Calculated properties

r2SCAN-L predicts that MgCu2-type ScNi$_{2}$ has a calculated band gap of 0.0 eV. DFT (r2SCAN) gives CaLa2RhO6 [R-3] (-2.25% biaxial strain in the (0001) plane) (remark: doubtful: the average over energy may be far from the value at the Fermi level itself, and can even change the other way) a density of states within about 0.2 eV of the Fermi level of 0.492 states/eV per atom. hybrid DFT (HSE06) predicts that monoclinic BaSnCuSe$_{3}$ [P2$_{1}$/m] ((010) in-plane biaxial strain of -2%) has a density of states within about 0.4 eV of the Fermi level of 0.299 states/eV per atom. PBEsol+DMFT gives MnFe3PtNi [Pmm2] (at 7.5 GPa) a calculated band gap of 0.0 eV.